DFT-PBEsol predicts that MgScGaSnN4 in Pm (ε_biax = +3.6% in the (100) plane) has a softest optical mode frequency at q = 0 (negative if unstable) of 99.84 1/cm. PET-OMat-S (machine-learned potential) predicts that LiAuCuAl in F-43m has a formation energy from the elements of -0.33 eV/atom. rSCAN predicts that CaPdOS in Pmmm has a density of states within about 0.2 eV of the Fermi energy of 0.511 states/eV per atom and a mean Fermi velocity ⟨v_F⟩ of 3.003 10⁵ m/s. RPBE predicts that PtPdNi2Si4 in Pm (ε_biax = -3.6% in the (010) plane) has a density of states within about 0.2 eV of the Fermi energy of 0.326 states/eV per atom, a strain energy of 16.47 meV/atom and a ⟨σ_∥⟩ (tension positive) of -5.375 GPa. optB88-vdW predicts that AgAuS in Cmcm (remark: doubtful: it relaxed to a cell whose proportions differ from the given one's by over 8%) has a softest optical mode frequency at q = 0 (negative if unstable) of 34.52 1/cm. HSEsol predicts that lead(II) titanate in P4mm ((001) in-plane biaxial strain of +3.6%, no out-of-plane cell relaxation) has a calculated E_g^dir of 3.123 eV. DFT-r2SCAN gives TiTaSi2 in P-6m2 a density of states within about 0.2 eV of the Fermi energy of 0.374 states/eV per atom and a mean Fermi velocity ⟨v_F⟩ of 7.346 10⁵ m/s. DFT-PBEsol predicts that MgCdGa4O8 in F-43m (-1% uniaxial strain parallel to [110]) has a strain energy of 0.677 meV/atom and a uniaxial normal stress (compression negative) of -1.829 GPa.